DFT-PBEsol predicts that Ge₂SiC in P4̄m2 ((001) biaxial strain, ε = -1.5%) has a density of states within about 0.2 eV of the Fermi energy of 0.078 states/eV per atom, a polycrystalline shear modulus in the Voigt-Reuss-Hill approximation of 74.41 GPa, a Young's modulus (Voigt–Reuss–Hill average) of 185.2 GPa, an elastic stiffness constant C11 of 211.3 GPa, an elastic stiffness constant C12 of 67.77 GPa and an elastic stiffness constant C13 of 76.91 GPa. DFT (LDA) gives TiZrC in R3m a density of states within about 0.2 eV of the Fermi energy of 0.501 states/eV per atom and a mean Fermi speed of 3.397 10⁵ m/s.